[DFT-r2SCAN] Ti4C3N (Pm-3m, No. 221): Ti 3d partial density of states at the Fermi level per eV per Ti atom = 0.30, C 2p partial density of states at the Fermi level per eV per C atom = 0.13, N 2p partial density of states at the Fermi level per eV per N atom = 0.080
[r2SCAN+rVV10] K2U3SnS8 (R3m, No. 160): site-projected magnetic moment of U = 1.89 Bohr magnetons
[DFT-r2SCAN] Y6Ru5In (Cmmm, No. 65): unscreened Drude plasma energy = 3.86 eV, unscreened plasma energy (minimum over polarisation directions) = 3.49 eV, position of the lowest plasmon resonance = 11.15 eV, localised surface plasmon Q factor (−ε1/ε2) for 633 nm light = 0.38, solar absorptance at zero transmittance = 41 %, T_vis of a 10 nm film = 39 %
[r2SCAN+rVV10] C10H8N6 (P2_1, No. 4): energy spacing of the two uppermost valence bands = 0.00 eV
[DFT-r2SCAN] YZr3 (Pmmn, No. 59): optical absorption per unit volume of a small spherical particle in water between 400 and 700 nm = 13 μm²/μm³, optical absorption per unit volume of a small spherical particle in water between 700 and 1350 nm = 4.2 μm²/μm³
[r2SCAN+U] Sr8Fe2Ru2O13 (C2/m, No. 12): band gap pressure coefficient = -1.3 meV/GPa, calculated volume deformation potential of the band gap aV = 0.13 eV, calculated aV (lowest direct gap) = 0.08 eV, volume dependence of the magnetic moment, ∂ln m/∂ln V = 0.25, bulk modulus B = 101 GPa
[DFT-r2SCAN] Sc5Zr4Zn (P4/mmm, No. 123): volume dependence of the magnetic moment, ∂ln m/∂ln V = 4.83, bulk modulus B = 72.0 GPa
[r2SCAN+U+rVV10 shifted to the HSE06 gap] C3H7CoNO7 (P2_12_12_1, No. 19): long-wavelength refractive index = 1.57, electronic contribution to the dielectric constant = 2.46, 589 nm refractive index = 1.59, double refraction at long wavelengths = 0.042, birefringence at 589 nm = 0.046, Abbe coefficient = 48
[DFT-r2SCAN] Ce2Ru2In3 (Pnma, No. 62): n(In 5s) per atom summed over filled states = 1.0, barycentre of the filled part of the In 5s band referenced to the Fermi energy = -5.97 eV, n(In 5p) per atom summed over filled states = 2.0, barycentre of the filled part of the In 5p band referenced to the Fermi energy = -2.51 eV
[DFT-r2SCAN] Sc2Hf5Zr4 (C2/m): (ρλ)_max (worst transport axis) = 13.7 ×10⁻¹⁶ Ω m²
[r2SCAN+rVV10] Sb4O5Cl2 (P2_1/c, No. 14): elastic constant C11 = 41.8 GPa, elastic constant C12 = 25.8 GPa, elastic constant C13 = 27.3 GPa, elastic constant C22 = 80.4 GPa, elastic constant C23 = 24.7 GPa, elastic constant C33 = 84.7 GPa
[DFT-r2SCAN] Au14InSn (P4/mmm, No. 123): n(Sn 5s) per atom summed over filled states = 1.7, barycentre of the filled part of the Sn 5s band referenced to the Fermi energy = -7.46 eV, n(Sn 5p) per atom summed over filled states = 2.8, barycentre of the filled part of the Sn 5p band referenced to the Fermi energy = -4.39 eV